Zr8In2C3N3 (P-3m1, #164), W substituting for Zr (W(Zr)) (next to 6 C), 1 in 24 | GGA-PBEsol | electronic density of states near the Fermi level (within about 0.4 eV): 0.296 states/eV per atom
BaRh2SnAs (I4mm, #107), P substituting for As (P(As)), 1 in 5 | r2SCAN meta-GGA | electronic density of states near the Fermi level (within about 0.4 eV): 0.460 states/eV per atom
Y5MoWS12 (C2) | DFT-LDA (remark: doubtful: a missing or small moment may come from starting with too little spin, or none) | electronic density of states near the Fermi level (within about 0.4 eV): 0.284 states/eV per atom
Ta3W5 (R32, #155) | HSE06 hybrid DFT | electronic density of states near the Fermi level (within about 0.4 eV): 0.568 states/eV per atom
MgGa3 (Pm-3m), neutral Mg vacancy, 32-atom cell | r2SCAN-L (remark: doubtful) | electronic density of states near the Fermi level (within about 0.4 eV): 0.417 states/eV per atom
L12 NbRh3, Sn substituting for Nb (Sn(Nb)), 25% Sn | HSE06 hybrid DFT | electronic density of states near the Fermi level (within about 0.4 eV): 0.429 states/eV per atom
Cu3In7 (Im-3m), neutral Cu vacancy, 40-atom cell | r2SCAN meta-GGA | electronic density of states near the Fermi level (within about 0.4 eV): 0.370 states/eV per atom
W2Mo7Pt3 (Pm, #6), Ta substituting for W (Ta(W)) (site 2 of 2), 1 in 4 | r2SCAN meta-GGA | electronic density of states near the Fermi level (within about 0.4 eV): 0.811 states/eV per atom
Sr2Au3Zn4Al (C222, #21), Ga substituting for Au (Ga(Au)) (5-fold site), 1 in 9 | HSE06 hybrid DFT (remark: doubtful: the cells may differ in a second way, such as a distortion that only some of them made, so their differences needn't come from the stated change) | electronic density of states near the Fermi level (within about 0.4 eV): 0.378 states/eV per atom
ScNi4Cu (F-43m, #216), neutral Sc-on-Cu antisite (Sc(Cu)), 24-atom cell | DFT-LDA | electronic density of states near the Fermi level (within about 0.4 eV): 0.845 states/eV per atom
Zr6IrSb2 (P31m, #157), neutral interstitial Zr (Zr(i)), 27-atom cell | r2SCAN+SOC | electronic density of states near the Fermi level (within about 0.4 eV): 0.690 states/eV per atom
face-centered cubic platinum | WC | electronic density of states near the Fermi level (within about 0.4 eV): 1.553 states/eV per atom
LaCo3CuC (P6/mmm), N substituting for C, 1 in 6 | HSE06 hybrid DFT | electronic density of states near the Fermi level (within about 0.4 eV): 0.364 states/eV per atom
Zn3GaO4 (I-42m) | AM05 | electronic density of states near the Fermi level (within about 0.4 eV): 0.106 states/eV per atom
MgNb2Ir3 (P4/mmm) | HSEsol | electronic density of states near the Fermi level (within about 0.4 eV): 0.604 states/eV per atom
mitrofanovite Pt3Te4, Au substituting for Pt (Au(Pt)) (next to 6 Te), 1 in 12 | TM | electronic density of states near the Fermi level (within about 0.4 eV): 0.380 states/eV per atom
Ca3AuAl3Ge2 (P31m), Pb substituting for Al, 1 in 9 | DFT-LDA | electronic density of states near the Fermi level (within about 0.4 eV): 0.253 states/eV per atom
MgLa3Bi5 (P63/mcm, #193), Pb substituting for Bi (Pb(Bi)) (8-fold site), 1 in 20 | GGA-PBEsol | electronic density of states near the Fermi level (within about 0.4 eV): 0.565 states/eV per atom
MnSiGe (Fmm2, #42) | HSE06 hybrid DFT | electronic density of states near the Fermi level (within about 0.4 eV): 0.287 states/eV per atom | spin polarization P close to the Fermi level: -1.60 % | maximum local spin moment: 2.479 Bohr magnetons
Nb2W2Mo3C7 (P3m1), Ag substituting for Mo (site 2 of 3), 16.7% Ag | HSE06 hybrid DFT | electronic density of states near the Fermi level (within about 0.4 eV): 0.256 states/eV per atom
Fe3Pt4PdNi4 (Pm, #6) | AM05 | electronic density of states near the Fermi level (within about 0.4 eV): 1.007 states/eV per atom | spin polarization P close to the Fermi level: -53.34 % | maximum local spin moment: 3.059 Bohr magnetons
Cr5B2P (Fmmm, #69) | GGA-PBEsol | electronic density of states near the Fermi level (within about 0.4 eV): 1.006 states/eV per atom
Ir2CoNiAl4 (P4/mmm, #123), Au substituting for Ni (Au(Ni)), 1 in 4 | DFT-LDA | electronic density of states near the Fermi level (within about 0.4 eV): 0.448 states/eV per atom | total magnetization of the cell: 0.005 Bohr magnetons | maximum local spin moment: 0.002 Bohr magnetons
Sr2YAg2 (P4/mbm), Au substituting for Ag, 1 in 12 | HISS | electronic density of states near the Fermi level (within about 0.4 eV): 0.660 states/eV per atom
InGa4Bi (F-43m, #216), Tl substituting for Ga (Tl(Ga)), 25% Tl | GGA-PBEsol | electronic density of states near the Fermi level (within about 0.4 eV): 0.455 states/eV per atom
L10 NbIr | HSE06 hybrid DFT | electronic density of states near the Fermi level (within about 0.4 eV): 0.642 states/eV per atom
Hf2Pd2Cu2InGa (P-4m2) | HSEsol | electronic density of states near the Fermi level (within about 0.4 eV): 0.279 states/eV per atom
Cr2Rh3 (I4/mmm, #139), neutral interstitial O (O(i)), 25-atom cell | MS-PBEl | electronic density of states near the Fermi level (within about 0.4 eV): 0.893 states/eV per atom
YCu3Ga2 (Cmmm, #65), Ag substituting for Cu (Ag(Cu)) (8-fold site), 1 in 18 | HSE06 hybrid DFT | electronic density of states near the Fermi level (within about 0.4 eV): 0.309 states/eV per atom
Sr2Zn4In3Ge (C222, #21), Au substituting for Zn (Au(Zn)) (site 2 of 3), 1 in 12 | r2SCAN meta-GGA | electronic density of states near the Fermi level (within about 0.4 eV): 0.353 states/eV per atom
Y3Sc2Sb3 (P63/mcm, #193) | OFR2 | electronic density of states near the Fermi level (within about 0.4 eV): 0.815 states/eV per atom
LaAl (Cmcm, #63) | GGA-PBEsol | electronic density of states near the Fermi level (within about 0.4 eV): 0.684 states/eV per atom | Hill shear modulus: 35.27 GPa | isotropic Young's modulus in the Voigt–Reuss–Hill (VRH) scheme: 87.55 GPa | Poisson's ratio (Hill): 0.241 | longitudinal acoustic velocity (polycrystalline average): 4.370 km/s | speed of sound (shear waves, polycrystal): 2.552 km/s